MgO [Fm-3m], F on O's site next to Ti on Mg's site, charge 0, spin 3/2, about Cs symmetry, nucleus: Mg with 5 O at 2.03 to 2.13 Å, 2.93 Å from the atom with the most spin, mean of 2 alike by PBEsol on HSE06 geometries => e²qQ/h for ²⁵Mg 4.93 MHz, local spin population from Voronoi analysis 0.083 electrons